2×1-reconstructed Si(001), otherwise H-terminated, reaction CH3* + H* → CH4(g) (recombinative desorption) at the two atoms of one dimer (Si-CH3 and Si-H), in-plane supercell area 2.36 nm² / HSE06-D3(BJ)//r²SCAN+rVV10 with a ωB97M-V cluster correction (remark: r2SCAN+rVV10 missed its lab check on barriers) / E_a 3.16 eV / reverse activation energy from the adsorbed products 1.28 eV
α-quartz SiO2(0001) with a geminal silanol density of 9.7 nm⁻², etch step (*O)2SiF2 + CF2(g) → (*O)SiF2-CF2-*O (CF2 inserting into the Si-O back bond), A_cell = 1.44 nm² / HSE06-D3(BJ)//r²SCAN+rVV10 with a ωB97M-V cluster correction (remark: r2SCAN+rVV10 missed its lab check on barriers; a higher saddle may lie on the way) / E(TS) − E(adsorbed reactants) 1.47 eV / E_TS (relative to separated reactants) 1.03 eV / reverse barrier 1.09 eV